crystal  system  theory  remark  result
5-layer stack of WSe2 in AbA BcB CaC BcB AbA stacking  sites lettered from the bottom, anions in capitals  HSE06 on r2SCAN+rVV10 geometries  not checked against measurements  conduction band edge at a fraction 0.56 of the path from Γ to K with respect to the vacuum level above the slab -3.539 eV; contribution of layer 1 from the bottom to the conduction band minimum 13 %; contribution of layer 2 from the bottom to the conduction band minimum 25 %; contribution of layer 3 from the bottom to the conduction band minimum 25 %; contribution of layer 4 from the bottom to the conduction band minimum 25 %; contribution of layer 5 from the bottom to the conduction band minimum 13 %
InGaZnO4 in the amorphous phase  O atom (bonded to 1 In and 2 Ga at 1.89 to 2.08 Å), defect-free, quenched sample 2  r2SCAN with semicore states  such values missed their lab check; a learned potential made the glass  C_Q (e²qQ/h) of ¹⁷O 5.18 MHz
layer of H adatoms on the Si-terminated TiSi(210) surface (b < c < a setting)  0.97 nm² cell  rev-vdW-DF2  -  work function at a coverage of 1.0 per nm² 4.51 eV; mean Bader charge per adsorbate at 1.0 per nm² -0.61 e; work function at a coverage of 4.1 per nm² 4.35 eV; mean Bader charge per adsorbate at 4.1 per nm² -0.59 e; work function at a coverage of 6.2 per nm² 4.50 eV; mean Bader charge per adsorbate at 6.2 per nm² -0.58 e
gas-phase reaction SiCl(CH3)3 + HOSiH2OSiH2OH → Si(CH3)3(OSiH2OSiH2OH) + HCl  second reactant: a molecular model of a pair of neighbouring silanols; surface modeled: silica  PW6B95-D3(BJ)//ωB97X-D3(BJ)  not checked against measurements  enthalpy of reaction at 298 K -18.0 kJ mol⁻¹
H-H bond scission in adsorbed H2 to give 2 H* on Ir(111) precovered by 9.7 O nm⁻²  1.03 nm² cell  rev-vdW-DF2  this method missed its lab check on clean surfaces' barriers; the barrier may be too high, as the path starts above the reactants' lowest state; a stray imaginary mode, so a lower structure may lie near; the layer rearranges into a higher form than its reference, and a lower one may exist; the search may have missed a lower arrangement of the layer; DFT didn't follow the whole path  forward barrier Ea,fwd, referenced to the adsorbed reactant 0.43 eV; transition-state energy referenced to the vapor-phase reactant 0.36 eV
CH3NH2 on the (110) surface of molybdenum  -  detailed balance with unit sticking on rev-vdW-DF2  this method missed its lab check on binding energies  desorption rate constant at 200 °C, log10(k/s⁻¹) 3.5; desorption rate constant at 300 °C, log10(k/s⁻¹) 5.7; desorption rate constant at 400 °C, log10(k/s⁻¹) 7.2
pristine Cu(111)  bis(ethylcyclopentadienyl)ruthenium adsorbed on a full inhibitor layer of butylphosphonic acid (bound by BuPO3H2 → PC4H10O3* + ½ H2; 5.4 per nm²), less one molecule per cell,, 1.48 nm² cell, gas at 10 Pa  transition-state theory on optB88-vdW//r2SCAN+rVV10  not checked against measurements; the reference layer relaxed to a lower form; with estimated vibrations  log₁₀ of the equilibrium fractional surface coverage of the undissociated molecule at 250 °C, reactions excluded -8.5
Ge-Si bond breaking by HF2⁻(aq) in SiGe modeled as a Ge(SiH3)(OH)2-SiH3 cluster  4 further explicit waters, etchant at 1 mol/L, direct path with no adduct  ωB97M-V/C-PCM//B3LYP-D4  this method missed its lab check; the change with temperature is unreliable; ωB97M-V's barriers for Ge and SiGe are far above those from measured etch rates  base-10 logarithm of the per-bond Eyring rate in s⁻¹ at 80 °C and an etchant concentration of 1 mol L⁻¹ -8.5
clean α-Al2O3(0001) surface  band of the antisymmetric C-H stretch of CH3 bonded to Si (the higher in wavenumber of 2 such; 3 modes per cell) at the reacting site after the step SiMe3(NMe2) → SiMe3* + NMe2*, 1.4 nm² cell  GGA-PBEsol  such values missed their lab check in r2SCAN+rVV10; the product may have lower forms  intensity-weighted mean harmonic frequency 3074 1/cm
the 180° domain wall on (100) in tetragonal PbTi0.500Zr0.500O3  one random arrangement of 180 sites  r2SCAN+rVV10  not checked against measurements; the walls aren't all flat  domain wall formation energy (DWE) 126 mJ/m²; average barrier to domain-wall displacement by one step with the wall constrained to stay planar 30 mJ/m²
bare monoclinic HfO2(-111) slab  one impact of a neutral 50 eV Ar atom, incident along the normal, aimed at a point 0.1 Å from the highest atom, which is O, on a line that passes 0.10 Å from O at the top and 1.82 Å from Hf 0.9 Å below the top, slab at 0 K, depths below the host's highest atom, negative above it  r2SCAN molecular dynamics  one trajectory, not a mean  change in potential energy ΔU at t = 230.4 fs 18.09 eV; change in potential energy ΔU at t = 272.3 fs 20.17 eV
low quartz (SiO2)  Ge(Si)–V(O) pair, charge -1, spin 1/2, about C1 symmetry, nucleus: Si with 3 O at 1.64 to 1.66 Å and 1 Ge at 2.62 Å, 2.62 Å from the atom with the most spin  r2SCAN on HSE06 geometries  a lower, rearranged state exists; the isotropic part lacks core polarization  ²⁹Si isotropic hyperfine coupling constant -978 MHz; ²⁹Si anisotropic hyperfine parameter b (with A∥ = a + 2b) -33.7 MHz